DFT results

Crystal & System & Method & Remark & Result \\
\hline
bare TiN(100) & reaction Mo(MeCp)(CO)2(NO) → O* + C8H7MoNO2* (Mo(MeCp)(CO)2(NO) = dicarbonyl(methylcyclopentadienyl)(nitrosyl)molybdenum) at a full inhibitor layer of bis(dimethylamino)dimethylsilane (bound by SiMe2(NMe2)2 → SiC4H12N* + C2H6N*; 1.1 per nm²), less one molecule per cell,, 1.78 nm² cell & rev-vdW-DF2//r2SCAN+rVV10 & not checked against measurements; its electronic state is in doubt & reaction energy (from the separated reactants to the adsorbed products) -2.78 eV \\
loss of a C atom from CNH2* to the Ir(111) surface, leaving NH2* + C* & - & optB88-vdW//rev-vdW-DF2 & not checked against measurements & reaction energy (each species adsorbed separately) 0.45 eV \\
B atom transfer from adsorbed BBB to the Si-terminated NbSi2(10-12) surface, leaving B2* & - & rev-vdW-DF2 & not checked against measurements; the surface itself rearranges & reaction energy (each species adsorbed separately) -0.12 eV \\
the reaction NHN* → N2* + H* on Rh(111) & - & optB88-vdW//rev-vdW-DF2 & not checked against measurements & reaction energy (each species adsorbed separately) -1.07 eV \\
PF2O(a) → PF2(a) + O(a) on the Ru(0001) facet & - & optB88-vdW//rev-vdW-DF2 & not checked against measurements & reaction energy (each species adsorbed separately) -0.27 eV \\
cyclo[C(CC)CCHCHCH]* → CCHCHCHCCC* on the Al/Co-terminated (110) surface of CoAl & - & r2SCAN+rVV10//rev-vdW-DF2 & not checked against measurements; the slab's lower magnetic state isn't used & reaction energy (each species adsorbed separately) 0.20 eV \\
non-crystalline SiCN hydrogenated to 21 at.% H (cell formula Si46N32C26H28) & reaction Si-N + H2O → Si-OH + H-N of one molecule with one Si-N bond, single representative site, d(Si–N) = 1.81 Å, attacked Si coordination: 3 N + 1 C, leaving N coordination: 3 Si, ∠Si–N–Si = 113° and 121° to the breaking bond & rev-vdW-DF2 on r2SCAN+rVV10 geometries & the same calculation in r2SCAN+rVV10 missed its lab check on reaction energies; the glass is a bond-switching model; other bonds change too; this glass's gap and easiest reactions may be those of defects & reaction energy (from the free gas and the empty glass, negative if favourable) 1.24 eV \\
I atom transfer from adsorbed AlBr2I to the Al-terminated Al3Ta(110) surface, leaving AlBr2* & - & r2SCAN+rVV10//rev-vdW-DF2 & this method puts whole depositions too far uphill & reaction energy (each species adsorbed separately) 0.33 eV \\
NHN(a) → N2(a) + H(a) on the Ni(111) facet & - & rev-vdW-DF2 & not checked against measurements & reaction energy (each species adsorbed separately) -1.10 eV \\
otherwise H-terminated Si(001)-(2×1) with nonrebonded SB steps & reaction Br* + H* → HBr(g) (recombinative desorption) at two neighbouring atoms of a step's edge (Si-Br and Si-H), periodic surface cell, 4.73 nm² & rev-vdW-DF2//r2SCAN+rVV10 & not checked against measurements; its electronic state is in doubt & reaction energy (to the separated products) 3.10 eV \\
a-TiO2 (4.1 OH/nm²) & reaction [C4H9O3P]H* + MoCl5 → [C4H9O3P]MoCl4* + HCl at a full inhibitor layer of butylphosphonic acid (bound by BuPO3H2 + OH* → PC4H10O3* + H2O; 3.4 per nm²), simulation cell cross-section 1.46 nm² & optB88-vdW//r2SCAN+rVV10 & not checked against measurements; one patch of a glass that a learned potential made & reaction energy (from the separated reactants to the separated products) 0.15 eV \\
CHCNH2(a) → CCNH2(a) + H(a) on the Co(0001) facet & - & optB88-vdW//rev-vdW-DF2 & not checked against measurements & reaction energy (each species adsorbed separately) 0.26 eV \\
Si(CH3)3(OC(CH3)(CHC(CH3)(O)))* → Si(CH3)2(OC(CH3)(CHC(CH3)(O)))* + CH3* on the Mo(110) surface & - & optB88-vdW//rev-vdW-DF2 & not checked against measurements & reaction energy (each species adsorbed separately) -0.54 eV \\
HfO2 glass & reaction Hf-O + CH3OH → Hf-OCH3 + H-O of one molecule with one Hf-O bond, arithmetic mean across 3 typical bonds & rev-vdW-DF2 on r2SCAN+rVV10 geometries & the same calculation in r2SCAN+rVV10 missed its lab check on reaction energies; a learned potential made the glass; the search is unsure in glasses with a metal; many such bonds gave no path; at some sites the attacked bond doesn't fully break & reaction energy (from the free gas and the empty glass, negative if favourable) 3.44 eV \\
decomposition of chemisorbed or physisorbed AlH2(CH2CHCH2) to surface-bound AlH(CH2CHCH2) and H on Al/Ni-terminated NiAl(110) & - & optB88-vdW//rev-vdW-DF2 & this method puts whole depositions too far uphill & reaction energy (each species adsorbed separately) -0.07 eV \\
CH3CHOH(a) → CH2CHOH(a) + H(a) on the W(110) facet & - & r2SCAN+rVV10//rev-vdW-DF2 & not checked against measurements & reaction energy (each species adsorbed separately) -0.84 eV \\
reaction AlH2(EtCp)* → AlH(EtCp)* + H* on Al-terminated RuAl(100) & - & rev-vdW-DF2 & this method puts whole depositions too far uphill & reaction energy (each species adsorbed separately) 0.77 eV \\
phosphosilicate glass with one P to eight Si (modelled as Si32P4O74) & reaction Si-O + HF → Si-F + H-O of one molecule with one Si-O bond, at one 1.62 Å bond picked as typical, with the attacked Si bonded to 4 O, and the leaving O to 2 Si at an angle of 148° to the bond & r2SCAN+rVV10 & this method missed its lab check on reaction energies; the glass is a bond-switching model & reaction energy (from the free gas and the empty glass, negative if favourable) 0.09 eV \\
a-SiO2 with 4.1 OH/nm² & reaction O-H* + (O)2MoCl3* → (O)3MoCl2* + HCl (later ligand exchange; following O-H* + MoCl5 → O-MoCl4* + HCl and then O-H* + O-MoCl4* → (O)2MoCl3* + HCl; the grafted Mo is bonded to two O of the surface), periodic surface cell, 1.45 nm² & RPBE//r2SCAN+rVV10 & not checked against measurements; one patch of a glass that a learned potential made & reaction energy (to the separated products) 0.43 eV; reaction energy (to the adsorbed products, before desorption) 0.86 eV; desorption energy of the gaseous product -0.43 eV \\
reaction SiN(CH3)2* → N(CH3)2* + Si* on Si-terminated HfSi(210) (axes b < c < a) & - & RPBE//rev-vdW-DF2 & not checked against measurements & reaction energy (each species adsorbed separately) 0.10 eV \\
reaction Co(tmeda)Cl2* → Co(tmeda)Cl* + Cl* on Co/Si-terminated CoSi(100) & tmeda: tetramethylethylenediamine & rev-vdW-DF2 & this method puts whole depositions too far uphill & reaction energy (each species adsorbed separately) 0.22 eV \\
reaction Ta((CH3)3CN)(N(CH3)2)3(NH)* → Ta((CH3)3CN)(HN(CH3)2)(N(CH3)2)2N* on N-terminated ε-TaN(10-11) & - & RPBE//rev-vdW-DF2 & this method puts whole depositions too far uphill & reaction energy (each species adsorbed separately) -0.07 eV \\
reaction Ru(Me-amd)2(CO)2* → Ru(CH3NC(CH3)NCH2)(Me-amd)(CO)2* + H* on Ru/Si-terminated CsCl-type RuSi(110) & Me-amd: N,N'-dimethylacetamidinate & RPBE//rev-vdW-DF2 & this method puts whole depositions too far uphill & reaction energy (each species adsorbed separately) 0.30 eV \\
dissociation of adsorbed Si2Cl6 into SiCl2SiCl3* and Cl* on Si-terminated C54 TiSi2(111) & - & RPBE//rev-vdW-DF2 & not checked against measurements & reaction energy (each species adsorbed separately) -0.32 eV \\
elementary step cyclo[CH(SiH3)CHCHCHCH]_ads → cyclo[CH(SiH2)CHCHCHCH]_ads + H_ads at the Si-terminated CoSi2(111) surface & - & r2SCAN+rVV10//rev-vdW-DF2 & not checked against measurements & reaction energy (each species adsorbed separately) -1.16 eV \\
reaction Sc(MeCp)2* → Sc(cyclo[C(CH2)CHCHCHCH])(MeCp)* + H* on Sc/Si-terminated ScSi(010) (axes c < a < b) & - & RPBE//rev-vdW-DF2 & this method puts whole depositions too far uphill & reaction energy (each species adsorbed separately) 0.20 eV \\
reaction Mo((CH3)3CN)2(N(CH3)2)(NH2)* → Mo((CH3)3CN)2(N(CH3)2)* + NH2* on Mo/N-terminated β-Mo2N(001) & - & optB88-vdW//rev-vdW-DF2 & this method puts whole depositions too far uphill; the program warned about an electronic state & reaction energy (each species adsorbed separately) 0.58 eV \\
non-crystalline SiCN hydrogenated to 39 at.% H (cell formula Si36N22C28H54) & reaction Si-C + HCl → Si-Cl + H-C of one molecule with one Si-C bond, a single 1.92 Å bond, picked for its low TS energy, between the attacked Si (bound to 2 N, 2 C) and the leaving C (bound to 1 H, 3 Si, angles to the bond 93°, 102°, 146°) & r2SCAN+rVV10 & this method missed its lab check on reaction energies; the glass is a bond-switching model & reaction energy (from the free gas and the empty glass, negative if favourable) -1.08 eV \\
otherwise clean In0.5Ga0.5P(110) surface & reaction H* + H* → H2(g) (recombinative desorption) at two bonded surface atoms (Ga-H and P-H), periodic surface cell, 1.36 nm² & r2SCAN+rVV10 & not checked against measurements; one random arrangement of the alloy & reaction energy (to the separated products) 0.39 eV; reaction energy (to the adsorbed products, before desorption) 0.31 eV; desorption energy of the gaseous product 0.08 eV \\
decomposition of chemisorbed or physisorbed AlH2(CH3) to surface-bound AlH(CH3) and H on Al/Sc-terminated Al3Sc(111) & - & optB88-vdW//rev-vdW-DF2 & this method puts whole depositions too far uphill & reaction energy (each species adsorbed separately) -0.37 eV \\
m-ZrO2(-111) hydroxylated with 4.5 bridging OH nm⁻² & reaction O-H* + MoO2Cl2 → O-MoO2Cl* + HCl at a full inhibitor layer of trimethoxy(propyl)silane (bound by Si(nPr)(OMe)3 + H* → SiC5H13O2* + CH4O; 2.3 per nm²), less one molecule per cell,, simulation cell cross-section 1.33 nm² & ωB97M-V//r2SCAN+rVV10 & not checked against measurements & reaction energy (from the separated reactants to the adsorbed products) -2.36 eV; reaction energy (from the separated reactants to the separated products) -1.95 eV \\
the reaction Ni(acac)2* + H* → Ni(acac)* + Hacac* on Si-terminated NiSi2(111) & Hacac: acetylacetone (enol), acac: acetylacetonate & RPBE//rev-vdW-DF2 & this method puts whole depositions too far uphill & reaction energy (each species adsorbed separately) -1.17 eV \\